Simulation summary

Task: estimate the r²SCAN result for Sr2Ag2ZrSe5 (C2/m).
Answer: mean electron mass 0.45 electron masses

Task: estimate the rVV10 result for a freestanding sheet of TiSnPtS$_{6}$ (Cm) (1L) (remark: doubtful).
Answer: mean electron mass 1.99 electron masses